| Crystal | Space group | System | Functional | Calculated band gap [eV] |
|---|---|---|---|---|
| tetragonal Ca2Ag2STeF2 | P4mm | - | HSE06 hybrid DFT | 1.58 |
| triclinic C10H7N3 | P-1 | - | HSE06+D3 | 3.18 |
| rhombohedral NiCr2TiO6 | R3 | - | HSE06 hybrid DFT | 3.88 |
| rhombohedral Ga2SnI6 | R3 | - | HSE06+D3 | 2.67 |
| orthorhombic ordered Ge0.5Si0.5O2 | Cmmm | - | r2SCAN+rVV10 | 4.02 |
| orthorhombic ZrW2C3 | Immm | lattice fixed to that of ZrTa2C3 | r2SCAN meta-GGA | 0.00 |
| ordered Hf0.75Ti0.25Se2 | - | 2D slab | r2SCAN meta-GGA | 0.43 |
| C2H10N2O5 | P21212 | at 8 GPa | DD-RSH-CAM | 7.54 |